Computed values

Q: What does PBEsol give for two CsCl-type RuSi(110) electrodes joined by 6.7 O atoms per nm² (bottom layer named first, in-plane close-packed directions parallel) (remark: the same calculation in r2SCAN missed its lab check; an idealized interface; the parted faces rebuild; a lower structure may exist)?
A: The smallest work of separation among the possible fracture planes is 2.37 J m⁻².

Task: estimate the r2SCAN+rVV10 result for the reaction Si-O + HF → Si-F + H-O of one molecule with one Si-O bond in a-SiO2 (one site chosen for a low-lying TS, d(Si–O) = 1.63 Å, ∠Si–O–Si = 125°, 4 O on the attacked Si, 2 Si on the leaving O) (remark: barely checked against measurements; a learned potential made the glass; probably about 0.2 eV too low, to judge by coupled cluster on molecules).
Answer: ETS (vs. free gas + empty glass) 0.44 eV and activation energy Ea from the lowest-energy pre-reaction state at the bond 0.90 eV